DFT results

formula & symmetry & theory & remark & result \\
\hline
BePtSe3 & Pnma & r2SCAN+rVV10 & - & total magnetic moment per atom 0.00 μB/atom \\
Ta7C & C2/m & r²SCAN & - & total magnetic moment per atom 0.00 μB/atom \\
Sc2Ir5BeB2 & P4/mbm & r²SCAN & - & formation enthalpy -0.89 eV/atom \\
Ni2In-type GaNiMn (10-13) surface & - & r²SCAN & - & workfunction 4.27 eV \\
WNbSrO₆ & Pmn2₁ & r²SCAN & - & V/N 13.1 A^3/atom \\
Cu3GaO3 & C2/m & r²SCAN & - & ρ 6.68 g/cm^3; signed distance to the hull of all other phases (positive above) 61 meV per atom; cohesion energy 4.31 eV/atom; density of states at the Fermi energy 0.19 per eV per atom \\
Zn3MoO5 & P3 & r²SCAN & the magnetic order is undecided & maximum atomic magnetic moment μ_max 1.28 μ_B; magnetic polarization J 0.00 T \\
C15 Ru₂La & Fd-3m & r²SCAN & the magnetic order is undecided & maximum atomic magnetic moment μ_max 0.19 μ_B; magnetic polarization J 0.07 T; absolute spin polarisation at the Fermi level 44 %; magnetic energy difference ΔE = E_other − EFM (lowest-energy other order) 1.2 meV per magnetic atom \\
MoFeCsO₅ & P3₁21 & r²SCAN & - & ρ 3.57 g/cm^3; signed distance to the hull of all other phases (positive above) 56 meV per atom; cohesion energy 5.17 eV/atom \\
La2YRhO6 & Pmc21 & r²SCAN & - & ρ 6.73 g/cm^3; signed distance to the hull of all other phases (positive above) 31 meV per atom; cohesion energy 6.50 eV/atom \\
RhVS4 & C2221 & r2SCAN+rVV10 & - & maximum atomic magnetic moment μ_max 0.55 μ_B; magnetic polarization J 0.00 T; absolute spin polarisation at the Fermi level 0.00 %; magnetic energy difference ΔE = E_other − EFM (lowest-energy other order) -6 meV per magnetic atom \\
OsAlO₄ & P2₁/c & r²SCAN & not an altermagnet & current spin polarization along the optimal direction 0.00 %; maximum altermagnetic splitting ΔE_max 0.00 eV; mean altermagnetic spin-splitting energy ⟨ΔE⟩ 0.000 eV \\